First-principles data

According to r2SCAN+D3(BJ)-ATM, Ba1 Ca1 La1 Nb1 O6 in Cm (remark: doubtful: the cell and its end members may not have kept one structure) has a formation energy referenced to the C2/m phases of Ba2LaNbO6 and Ca2LaNbO6 of 15.25 meV atom⁻¹.